Relaxed structures from a DFT study of interstitial O near the interface of SiO2 on the polar faces of Al0.25Ga0.75N

They can include metastable forms and reference structures, such as a clean host or a free molecule. Learned potentials proposed many of the starting structures, and made any amorphous part.

A periodic cell (Al20Ga59H6N75O74Si33, charge +1, net moment 1 μB), relaxed in r2SCAN:
267
Lattice="11.4786 0 0 -0.4415 11.4701 0 0.8757 -0.6175 24.9292" pbc="T T T"
O 5.25 11.285 0.013
N 8.505 7.179 0.495
N 2.264 8.788 0.464
N 5.445 7.978 0.636
N 9.431 4.185 0.673
N 6.256 4.902 0.736
N 3.317 5.742 0.718
N 0.155 6.439 0.697
N 7.287 1.985 0.834
N 7.883 10.355 0.77
N 4.218 10.965 0.811
N 1.846 0.43 0.878
N 10.395 1.153 0.917
N 4.136 2.704 0.946
N 1.054 3.409 0.857
N 10.782 9.546 0.873
Ga 7.065 0.183 1.345
Ga 8.046 5.412 1.263
Ga 1.895 7.003 1.286
Ga 10.304 7.705 1.254
Ga 7.247 8.547 1.284
Ga 4.011 9.113 1.298
Al 1.061 10.06 1.3
Ga 9.073 2.443 1.407
Ga 2.801 4.009 1.43
Ga 11.169 4.709 1.354
Al 5.047 6.187 1.363
Al 9.561 10.869 1.444
Ga 3.589 0.965 1.463
Al 0.59 1.681 1.477
Ga 5.916 3.187 1.5
N 6.776 0.097 3.239
N 8.042 5.458 3.246
N 10.28 7.727 3.226
N 7.166 8.506 3.235
N 1.111 9.997 3.22
N 0.629 1.659 3.337
N 8.98 2.416 3.346
N 11.175 4.697 3.295
N 5.02 6.235 3.267
N 1.969 7.017 3.268
N 4.099 9.203 3.26
N 9.452 10.811 3.31
N 3.702 0.887 3.371
N 5.91 3.217 3.407
N 2.818 4.014 3.363
Ga 1.922 0.333 3.94
Ga 9.398 4.222 3.945
Al 6.328 4.989 3.93
Al 3.271 5.765 3.922
Ga 0.163 6.486 3.903
Ga 8.52 7.234 3.902
Al 5.442 7.99 3.891
Al 2.367 8.759 3.923
Ga 10.785 9.508 3.883
Ga 7.673 10.28 3.926
Ga 4.572 11.026 3.911
Ga 10.327 1.139 3.954
Ga 7.214 1.894 3.974
Ga 4.128 2.692 3.995
Ga 1.039 3.45 3.969
N 6.329 4.984 5.822
N 3.239 5.771 5.821
N 5.425 8.036 5.792
N 2.402 8.749 5.835
N 10.775 9.524 5.826
N 1.932 0.349 5.864
N 10.321 1.125 5.88
N 7.192 1.845 5.9
N 4.12 2.668 5.916
N 1 3.457 5.894
N 9.444 4.225 5.885
N 0.188 6.461 5.868
N 8.525 7.26 5.853
N 7.623 10.325 5.871
N 4.607 11.018 5.874
Al 1.93 6.991 6.448
Al 6.767 0.097 6.502
Ga 3.704 0.85 6.499
Ga 0.616 1.639 6.508
Ga 8.982 2.408 6.478
Ga 5.906 3.201 6.515
Ga 2.782 3.978 6.487
Al 11.186 4.707 6.479
Ga 8.082 5.477 6.536
Ga 5.016 6.256 6.527
Ga 10.305 7.754 6.483
Ga 7.182 8.519 6.52
Al 4.146 9.265 6.469
Ga 1.053 10.038 6.495
Ga 9.434 10.793 6.472
N 1.931 6.969 8.342
N 6.763 0.117 8.393
N 3.677 0.894 8.448
N 0.651 1.588 8.443
N 8.977 2.394 8.392
N 2.811 3.931 8.414
N 11.185 4.678 8.359
N 10.28 7.782 8.426
N 4.182 9.244 8.38
N 1.068 10.103 8.45
N 9.44 10.777 8.403
N 5.871 3.237 8.461
N 8.038 5.456 8.485
N 5.063 6.256 8.515
N 7.138 8.494 8.479
Ga 2.384 8.767 8.945
Ga 10.309 1.112 9.002
Al 4.119 2.686 8.963
Ga 9.418 4.175 9.043
Ga 0.121 6.474 8.971
Ga 7.661 10.294 9.032
Al 1.961 0.38 9.079
Ga 7.21 1.917 9.052
Ga 1.033 3.402 9.069
Ga 3.275 5.697 9.062
Ga 8.518 7.252 9.131
Ga 10.779 9.547 9.108
Ga 4.564 11.053 9.055
Al 6.323 4.962 9.158
Al 5.425 8.019 9.174
N 4.086 2.738 10.796
N 10.299 1.127 10.902
N 0.155 6.498 10.893
N 2.362 8.694 10.876
N 7.694 10.3 10.947
N 1.996 0.4 11.025
N 7.254 1.923 10.999
N 0.993 3.315 11.009
N 9.433 4.11 10.951
N 3.203 5.731 11.041
N 4.534 11.033 11.039
N 6.316 4.941 11.116
N 8.536 7.254 11.07
N 10.829 9.588 11.104
Al 1.875 6.963 11.224
N 5.344 8.087 11.165
Ga 3.809 1.016 11.546
Ga 11.198 4.679 11.546
Ga 6.794 0.121 11.555
Al 0.55 1.544 11.592
Al 9.021 2.377 11.586
Ga 5.818 3.091 11.599
Ga 1.183 10.062 11.612
Ga 9.434 10.84 11.573
Ga 2.75 3.9 11.679
Ga 8.161 5.415 11.685
Ga 7.217 8.549 11.717
Al 3.944 9.345 11.677
Ga 4.974 6.222 11.826
Ga 10.331 7.749 11.772
O 5.05 1.966 13.042
O 2.652 9.766 13.121
O 11.704 0.939 13.202
H 2.803 3.797 13.197
O 6.94 -0.051 13.326
O 9.308 2.13 13.276
O 11.393 5.135 13.286
H 10.536 7.862 13.286
O 8.695 5.252 13.397
O 7.505 8.92 13.489
O 4.973 6.025 13.651
O 9.075 11.033 13.778
Si 10.29 1.075 13.99
Si 7.485 10.413 14.082
Si 10.085 5.23 14.21
O 3.248 7.692 14.604
Si 5.185 2.271 14.654
Si 2.994 9.278 14.685
O 6.369 3.407 14.766
O 4.396 10.03 14.894
Si 4.119 6.36 14.979
O 3.714 2.721 15.152
O 10.143 3.995 15.245
O 10.095 6.545 15.193
O 2.982 5.234 15.288
O 10.622 1.452 15.524
O 5.585 1.018 15.577
O 6.89 10.478 15.603
O 1.141 3.238 15.715
O 1.901 9.555 15.84
Si 2.677 3.744 15.851
O 7.736 5.588 15.895
Si 5.336 10.916 15.867
Si 11.055 2.95 16.038
Si 7.102 4.074 16.063
O 5.019 6.608 16.348
Si 8.934 6.661 16.293
O 8.624 8.261 16.517
O 10.928 9.63 16.63
O 8.109 3.008 16.748
O 5.895 4.28 17.132
Si 0.969 9.386 17.169
Si 9.48 9.381 17.331
O 4.77 10.582 17.342
O 2.971 3.747 17.422
O 10.599 3.057 17.602
O 8.651 10.753 17.603
Si 5.561 5.772 17.666
O 9.443 6.175 17.756
O 1.085 7.927 17.913
Si 9.039 2.963 18.086
O 1.404 10.532 18.257
O 6.891 6.282 18.498
O 4.365 5.631 18.736
Si 3.116 4.594 18.768
O 9.877 8.901 18.837
Si 5.325 -0.453 18.896
Si 8.453 0.025 18.913
O 8.843 1.579 18.884
Si 8.399 5.774 18.929
O 1.805 5.522 18.981
O 6.879 -0.121 19.072
O 8.545 4.161 19.079
O 4.485 0.909 19.186
Si 1.37 7.05 19.271
Si 1.643 -0.372 19.775
O 4.414 9.731 19.799
O 3.379 3.437 19.858
O 2.069 1.173 19.987
O 2.588 7.788 20.04
Si 3.547 1.858 20.131
Si 9.922 9.833 20.169
O 8.59 10.739 20.242
O 11.139 10.887 20.191
O 8.875 6.492 20.297
O 11.555 6.895 20.257
Si 3.228 9.102 20.717
O 2.091 10.248 20.828
Si 10.17 7.12 21.042
O 10.004 8.716 21.32
O 4.237 1.881 21.599
O 5.917 -0.104 21.794
O 3.638 8.698 22.25
Si 5.273 1.149 22.577
O 10.125 6.444 22.553
Ga 6.486 10.327 22.768
O 6.203 8.608 22.968
O 5.379 4.217 23.228
O 1.558 7.305 23.22
O 8.097 10.887 23.248
O 11.509 4.267 23.257
O 2.78 4.721 23.349
O 6.453 1.94 23.363
O 10.262 1.9 23.39
O 8.807 4.083 23.373
O 7.428 6.254 23.393
O 1.663 0.902 23.483
O 4.704 6.645 23.53
O 8.783 8.311 23.577
Si 2.697 8.367 23.551
O 10.567 10.302 23.646
O 4.273 0.434 23.714
Ga 7.039 3.725 23.714
Ga 1.201 5.57 23.666
Si 8.992 6.715 23.677
O 1.993 9.835 23.736
Si 10.244 3.454 23.784
Si 4.229 5.103 23.841
Si 6.185 7.265 23.777
Ga 11.39 0.601 23.86
Si 9.071 9.831 23.933
Si 2.78 -0.087 24.039
H 8.107 1.341 24.739
H 1.956 2.776 24.761
H 11.62 9.03 24.781
H 5.107 2.07 24.86

A periodic cell (Al20Ga59H6N75O74Si33, charge +1, net moment 1 μB), relaxed in r2SCAN:
267
Lattice="11.4786 0 0 -0.4415 11.4701 0 0.8757 -0.6175 24.9292" pbc="T T T"
N 8.51 7.165 0.508
N 2.304 8.829 0.478
N 5.435 8.002 0.604
N 9.423 4.152 0.682
N 6.259 4.894 0.739
N 3.319 5.735 0.713
N 0.166 6.442 0.701
N 7.241 1.913 0.833
N 1.058 3.399 0.847
N 7.811 10.351 0.822
N 4.601 11.028 0.78
N 1.907 0.423 0.859
N 10.398 1.132 0.921
N 4.146 2.672 0.942
N 10.767 9.56 0.856
Ga 11.169 4.699 1.346
Ga 8.052 5.397 1.269
Al 5.05 6.192 1.349
Ga 1.91 7.015 1.285
Ga 10.306 7.707 1.252
Ga 7.238 8.527 1.295
Ga 4.036 9.161 1.332
Al 1.06 10.065 1.292
Ga 6.875 0.116 1.361
Ga 9.039 2.395 1.401
Ga 2.808 3.992 1.421
Al 9.516 10.861 1.448
Ga 3.645 0.915 1.47
Al 0.606 1.666 1.46
Ga 5.923 3.175 1.494
N 8.05 5.45 3.249
N 10.287 7.724 3.224
N 7.169 8.494 3.246
N 1.114 9.992 3.212
N 6.779 0.092 3.292
N 0.642 1.647 3.323
N 8.982 2.405 3.342
N 11.183 4.69 3.288
N 5.026 6.235 3.257
N 1.98 7.016 3.265
N 4.115 9.21 3.277
N 9.454 10.801 3.314
N 3.727 0.863 3.365
N 5.92 3.209 3.404
N 2.828 4.004 3.354
Ga 1.932 0.325 3.934
Ga 10.334 1.131 3.946
Ga 9.405 4.21 3.938
Al 6.333 4.983 3.925
Al 3.279 5.758 3.914
Ga 0.17 6.48 3.897
Ga 8.527 7.226 3.904
Al 5.452 7.981 3.901
Al 2.373 8.758 3.924
Ga 10.789 9.504 3.883
Ga 7.675 10.277 3.933
Ga 7.221 1.883 3.982
Ga 4.14 2.684 3.988
Ga 1.047 3.441 3.959
Ga 4.593 11.019 3.959
N 6.333 4.98 5.819
N 3.245 5.765 5.815
N 5.429 8.031 5.799
N 2.409 8.745 5.834
N 10.784 9.519 5.825
N 1.942 0.345 5.858
N 10.328 1.12 5.874
N 7.199 1.843 5.91
N 4.125 2.661 5.91
N 1.006 3.451 5.886
N 9.451 4.219 5.88
N 0.194 6.456 5.862
N 8.532 7.254 5.854
N 7.631 10.317 5.882
N 4.61 11.012 5.904
Al 1.936 6.986 6.444
Al 6.778 0.094 6.511
Ga 3.707 0.848 6.508
Ga 0.621 1.634 6.504
Ga 8.99 2.404 6.478
Ga 5.912 3.197 6.514
Ga 2.788 3.972 6.481
Al 11.192 4.702 6.473
Ga 8.089 5.471 6.532
Ga 5.021 6.249 6.527
Ga 10.312 7.749 6.482
Ga 7.189 8.513 6.524
Al 4.15 9.256 6.481
Ga 1.059 10.035 6.495
Ga 9.441 10.788 6.472
N 1.937 6.967 8.338
N 6.77 0.114 8.4
N 0.657 1.585 8.439
N 8.984 2.391 8.392
N 2.816 3.928 8.41
N 11.191 4.675 8.354
N 10.287 7.779 8.425
N 4.186 9.239 8.388
N 1.075 10.101 8.449
N 9.447 10.774 8.404
N 3.68 0.893 8.454
N 5.875 3.235 8.46
N 8.043 5.452 8.482
N 5.068 6.253 8.515
N 7.143 8.49 8.481
Ga 2.387 8.763 8.948
Ga 10.316 1.109 9.002
Al 4.124 2.685 8.964
Ga 9.424 4.173 9.041
Ga 0.127 6.47 8.969
Ga 7.668 10.29 9.033
Al 1.965 0.377 9.081
Ga 7.216 1.916 9.051
Ga 1.037 3.399 9.066
Ga 3.279 5.694 9.059
Ga 8.525 7.248 9.13
Ga 10.786 9.545 9.109
Ga 4.569 11.051 9.057
Al 6.329 4.959 9.157
Al 5.431 8.016 9.176
N 4.09 2.738 10.795
N 10.305 1.126 10.902
N 9.437 4.11 10.95
N 0.159 6.495 10.891
N 2.366 8.691 10.879
N 7.7 10.298 10.949
N 1.999 0.4 11.026
N 7.259 1.923 10.998
N 0.996 3.315 11.007
N 3.207 5.73 11.039
N 4.537 11.033 11.041
N 6.32 4.941 11.114
N 8.542 7.253 11.069
N 10.835 9.587 11.105
Al 1.88 6.96 11.225
N 5.349 8.087 11.163
Ga 3.812 1.016 11.545
Ga 11.201 4.678 11.547
Ga 6.799 0.121 11.552
Al 0.554 1.544 11.592
Al 9.025 2.376 11.584
Ga 5.822 3.091 11.598
Ga 1.187 10.062 11.618
Ga 9.44 10.839 11.573
Ga 2.753 3.899 11.675
Ga 8.165 5.415 11.683
Ga 7.223 8.548 11.717
Al 3.948 9.345 11.676
Ga 4.978 6.223 11.821
Ga 10.337 7.748 11.771
O 5.056 1.973 13.043
O 2.641 9.776 13.119
O 11.707 0.94 13.204
H 2.802 3.793 13.193
O 6.944 -0.049 13.323
O 9.311 2.131 13.274
O 11.387 5.14 13.287
H 10.541 7.86 13.285
O 8.689 5.26 13.398
O 7.509 8.92 13.488
O 4.977 6.046 13.645
O 9.079 11.034 13.777
Si 10.292 1.077 13.989
Si 7.488 10.414 14.079
Si 10.078 5.237 14.211
O 3.247 7.71 14.606
Si 5.185 2.282 14.653
Si 2.987 9.295 14.685
O 6.364 3.423 14.769
O 4.388 10.052 14.882
Si 4.116 6.374 14.969
O 3.711 2.729 15.146
O 10.134 4 15.243
O 2.972 5.246 15.249
O 10.091 6.551 15.196
O 10.62 1.457 15.523
O 5.59 1.031 15.576
O 6.89 10.481 15.598
O 1.134 3.247 15.696
Si 2.668 3.761 15.824
O 1.895 9.574 15.844
O 7.734 5.598 15.902
Si 5.337 10.927 15.858
Si 11.051 2.957 16.033
Si 7.098 4.084 16.069
O 5.012 6.611 16.341
Si 8.931 6.671 16.297
O 8.623 8.273 16.52
O 10.918 9.653 16.637
O 8.104 3.015 16.75
O 5.892 4.289 17.14
Si 0.961 9.415 17.173
Si 9.472 9.395 17.34
O 4.773 10.586 17.331
O 2.96 3.791 17.392
O 10.597 3.065 17.599
O 8.637 10.763 17.614
Si 5.555 5.783 17.666
O 9.438 6.19 17.763
O 1.075 7.961 17.925
Si 9.038 2.973 18.086
O 1.393 10.563 18.259
O 6.885 6.292 18.501
Si 3.094 4.628 18.743
O 4.351 5.655 18.73
O 9.865 8.916 18.847
Si 5.315 -0.436 18.882
Si 8.443 0.04 18.922
O 8.845 1.592 18.889
Si 8.393 5.784 18.933
O 1.784 5.553 18.963
O 6.867 -0.094 19.068
O 4.456 0.92 19.145
O 8.542 4.171 19.078
Si 1.356 7.077 19.277
Si 1.634 -0.356 19.783
O 3.333 3.459 19.819
O 4.405 9.742 19.779
O 2.063 1.187 20.006
Si 3.539 1.886 20.095
O 2.58 7.797 20.054
Si 9.908 9.845 20.181
O 11.132 10.891 20.206
O 8.869 6.493 20.306
O 11.546 6.92 20.269
O 8.577 10.756 20.256
Si 3.228 9.118 20.71
O 2.089 10.259 20.827
Si 10.156 7.133 21.053
O 9.974 8.725 21.331
O 4.287 1.969 21.529
O 5.871 -0.075 21.73
O 3.672 8.734 22.242
Si 5.278 1.201 22.521
O 10.126 6.461 22.566
O 6.303 8.47 22.737
Ga 6.324 10.235 22.69
O 5.386 4.229 23.229
O 1.615 7.31 23.238
O 6.464 1.948 23.338
O 11.513 4.269 23.283
O 2.78 4.709 23.344
O 10.238 1.898 23.386
O 8.817 4.091 23.376
O 7.433 6.205 23.419
O 7.826 10.839 23.448
O 1.613 0.883 23.5
O 4.687 6.654 23.527
O 4.21 0.571 23.644
O 8.749 8.297 23.619
Si 2.743 8.389 23.555
O 10.404 10.333 23.619
Ga 7.048 3.732 23.711
Ga 1.213 5.576 23.67
Si 8.989 6.704 23.694
Si 6.192 7.246 23.727
O 2.005 9.847 23.714
Si 10.244 3.448 23.792
Si 4.226 5.104 23.837
Ga 11.343 0.586 23.868
Si 2.779 -0.069 24.014
Si 8.936 9.832 23.988
O 5.188 10.218 24.41
H 8.071 1.277 24.737
H 1.958 2.772 24.751
H 11.6 9.032 24.763
H 5.104 2.041 24.855

A periodic cell (Al20Ga59H6N75O74Si33), relaxed in r2SCAN:
267
Lattice="11.4786 0 0 -0.4415 11.4701 0 0.8757 -0.6175 24.9292" pbc="T T T"
N 2.267 8.844 0.322
N 8.447 7.213 0.498
N 3.329 5.786 0.647
Ga 4.177 9.296 0.553
N 9.392 4.183 0.679
N 6.228 4.888 0.746
N 0.162 6.475 0.686
N 1.045 3.427 0.844
N 7.75 10.399 0.811
N 1.885 0.425 0.862
N 10.39 1.172 0.926
N 7.204 1.889 0.86
N 4.112 2.689 0.94
N 10.75 9.584 0.851
Ga 1.942 7.06 1.232
Ga 10.28 7.731 1.228
N 5.386 8 1.227
N 4.535 11.031 1.152
Ga 11.154 4.726 1.333
Ga 8.011 5.429 1.262
Al 1.069 10.073 1.277
Ga 6.767 0.093 1.436
Ga 9.004 2.41 1.393
Ga 2.805 4.03 1.386
Al 5.027 6.193 1.407
Ga 7.201 8.576 1.366
Al 9.479 10.892 1.419
Ga 3.684 0.882 1.455
Al 0.608 1.682 1.46
Ga 5.894 3.169 1.511
N 1.999 7.048 3.232
N 10.302 7.741 3.211
N 1.124 10.009 3.197
N 0.639 1.671 3.325
N 8.988 2.438 3.343
N 2.817 4.042 3.337
N 11.186 4.719 3.28
N 8.047 5.474 3.254
N 5.021 6.187 3.33
N 7.245 8.53 3.326
N 9.463 10.828 3.301
N 6.827 0.133 3.384
N 3.705 0.926 3.404
N 5.92 3.218 3.423
N 4.159 9.271 3.516
Al 5.481 7.988 3.816
Ga 1.94 0.352 3.924
Ga 10.336 1.155 3.932
Ga 1.049 3.466 3.942
Ga 9.411 4.238 3.928
Al 6.34 4.983 3.947
Al 3.276 5.778 3.923
Ga 0.191 6.509 3.868
Ga 8.555 7.24 3.919
Al 2.387 8.784 3.9
Ga 10.795 9.528 3.858
Ga 4.602 11.089 3.949
Ga 7.237 1.916 4.003
Ga 4.125 2.72 3.989
Ga 7.702 10.308 3.972
N 6.35 4.988 5.843
N 3.241 5.783 5.827
N 5.453 8.036 5.791
N 2.407 8.761 5.836
N 10.789 9.538 5.816
N 1.94 0.364 5.861
N 10.332 1.139 5.873
N 7.211 1.875 5.938
N 4.127 2.694 5.925
N 1.01 3.471 5.88
N 9.462 4.238 5.88
N 0.206 6.475 5.851
N 8.553 7.262 5.874
N 7.648 10.338 5.923
N 4.619 11.055 5.937
Al 1.939 7.004 6.441
Al 4.17 9.276 6.436
Al 6.787 0.121 6.516
Ga 3.709 0.875 6.502
Ga 0.624 1.654 6.492
Ga 9.002 2.426 6.479
Ga 5.914 3.215 6.524
Ga 2.787 3.993 6.483
Al 11.2 4.723 6.462
Ga 8.102 5.483 6.539
Ga 5.03 6.27 6.509
Ga 10.328 7.768 6.474
Ga 7.198 8.523 6.514
Ga 1.065 10.055 6.481
Ga 9.457 10.808 6.475
N 1.94 6.981 8.342
N 6.779 0.131 8.414
N 0.66 1.602 8.438
N 8.993 2.406 8.4
N 2.817 3.944 8.416
N 11.197 4.69 8.352
N 10.296 7.793 8.426
N 4.197 9.25 8.371
N 1.08 10.117 8.445
N 9.459 10.789 8.413
N 3.681 0.911 8.46
N 5.878 3.248 8.476
N 8.051 5.463 8.494
N 5.074 6.264 8.514
N 7.152 8.5 8.487
Ga 2.4 8.782 8.926
Ga 10.324 1.125 9
Al 4.125 2.7 8.963
Ga 9.433 4.186 9.041
Ga 0.132 6.483 8.965
Ga 7.674 10.301 9.025
Ga 4.571 11.061 9.04
Al 1.968 0.392 9.073
Ga 7.223 1.931 9.053
Ga 1.041 3.413 9.063
Ga 3.289 5.708 9.051
Ga 8.532 7.26 9.126
Ga 10.796 9.555 9.102
Al 6.332 4.974 9.156
Al 5.435 8.027 9.163
N 4.089 2.75 10.798
N 10.308 1.135 10.905
N 0.165 6.503 10.894
N 2.373 8.706 10.86
N 7.703 10.305 10.947
N 1.998 0.407 11.026
N 7.262 1.932 11.006
N 1 3.322 11.01
N 9.444 4.118 10.953
N 3.212 5.741 11.038
N 4.538 11.038 11.037
N 6.322 4.95 11.12
N 8.548 7.258 11.072
N 10.84 9.591 11.104
Al 1.888 6.975 11.201
N 5.352 8.091 11.167
Ga 6.799 0.126 11.547
Ga 3.813 1.022 11.534
Ga 11.207 4.686 11.546
Al 0.557 1.551 11.594
Al 9.028 2.384 11.587
Ga 5.823 3.099 11.594
Ga 1.192 10.065 11.606
Ga 9.444 10.845 11.555
Ga 2.755 3.912 11.676
Ga 8.168 5.42 11.681
Ga 7.226 8.553 11.711
Al 3.952 9.349 11.665
Ga 4.979 6.228 11.829
Ga 10.342 7.755 11.77
O 5.042 1.963 13.036
O 2.63 9.745 13.118
O 11.707 0.947 13.207
H 2.804 3.82 13.196
O 6.942 -0.051 13.32
O 9.31 2.132 13.279
O 11.381 5.127 13.294
H 10.544 7.863 13.286
O 8.683 5.235 13.4
O 7.51 8.92 13.486
O 4.96 6.013 13.659
O 9.075 11.034 13.789
Si 10.289 1.074 13.99
Si 7.486 10.413 14.077
Si 10.071 5.218 14.213
Si 5.168 2.261 14.645
O 3.235 7.672 14.614
Si 2.977 9.257 14.679
O 6.35 3.396 14.766
O 4.381 10.014 14.867
Si 4.109 6.343 14.989
O 3.695 2.704 15.149
O 10.072 6.535 15.195
O 10.135 3.99 15.259
O 2.975 5.215 15.312
O 10.615 1.445 15.527
O 5.57 1.004 15.56
O 6.875 10.468 15.595
O 1.128 3.231 15.738
O 1.883 9.525 15.838
Si 5.317 10.901 15.844
Si 2.669 3.724 15.869
O 7.715 5.567 15.892
Si 11.041 2.939 16.051
Si 7.082 4.056 16.066
Si 8.909 6.639 16.296
O 5.005 6.59 16.362
O 8.588 8.236 16.521
O 10.901 9.58 16.613
O 8.09 2.987 16.747
O 5.875 4.257 17.135
Si 0.942 9.357 17.163
Si 9.456 9.352 17.328
O 4.728 10.569 17.307
O 2.972 3.705 17.439
O 10.575 3.03 17.614
O 8.641 10.734 17.598
Si 5.543 5.747 17.68
O 9.423 6.147 17.753
O 1.06 7.908 17.931
Si 9.012 2.936 18.092
O 1.355 10.533 18.223
O 6.877 6.252 18.502
Si 3.1 4.555 18.788
O 4.348 5.595 18.75
O 9.851 8.877 18.832
Si 5.281 -0.465 18.862
Si 8.419 -0.009 18.904
O 8.805 1.548 18.883
Si 8.385 5.753 18.937
O 6.846 -0.171 19.028
O 1.78 5.481 18.971
O 4.466 0.911 19.14
O 8.523 4.136 19.082
Si 1.34 7.008 19.282
Si 1.589 -0.386 19.748
O 4.323 9.72 19.732
O 3.36 3.404 19.887
O 2.067 1.136 19.996
O 2.579 7.723 20.039
Si 3.55 1.819 20.147
O 11.071 10.912 20.138
Si 9.89 9.813 20.163
O 8.531 10.689 20.24
O 8.873 6.464 20.297
O 11.532 6.85 20.275
Si 3.173 9.076 20.677
O 1.988 10.169 20.779
Si 10.147 7.103 21.07
O 10.023 8.708 21.312
O 6.46 8.193 21.545
O 4.267 1.791 21.594
O 5.891 -0.222 21.695
O 3.593 8.732 22.223
Ga 6.463 9.908 22.267
Si 5.32 1.011 22.55
O 10.044 6.466 22.586
Si 6.12 7.396 22.913
O 1.477 7.325 23.144
O 5.357 4.133 23.216
O 4.734 6.599 23.23
O 6.461 1.851 23.339
O 11.468 4.301 23.27
O 2.775 4.76 23.316
O 7.722 10.77 23.259
O 10.237 1.93 23.381
O 8.751 4.09 23.377
O 7.328 6.353 23.379
O 1.65 0.928 23.511
Si 2.587 8.412 23.492
O 8.712 8.369 23.554
O 4.295 0.324 23.683
Ga 7.004 3.646 23.732
Ga 1.191 5.588 23.658
Si 8.895 6.785 23.694
O 1.872 9.875 23.652
O 10.327 10.409 23.651
Si 10.2 3.481 23.79
Si 4.254 5.122 23.76
O 5.918 8.761 23.829
Ga 11.361 0.634 23.88
Si 2.772 -0.086 24.027
Si 8.842 9.898 23.971
H 1.942 2.783 24.747
H 7.995 1.228 24.765
H 11.574 9.062 24.759
H 5.093 2.041 24.854
